DFT results

InGaZnO4 in a low-density amorphous state at 5.53 g/cm³, O atom (bonded to 1 In, 1 Ga and 2 Zn; 3.08 Å from the defect) at an O vacancy holding one H (charge +1; as H on metal; the missing O was bonded to 2 In, 1 Ga and 1 Zn; nearest metals Ga at 1.7 Å, Zn at 2.0 Å, In at 2.6 Å, In at 2.9 Å and Ga at 3.2 Å)
functional: HSE06 on r2SCAN geometries
remark: such values missed their lab check; a learned potential made the glass; the sign means little, as η is near 1
quadrupole coupling C_Q of ¹⁷O: 1.43 MHz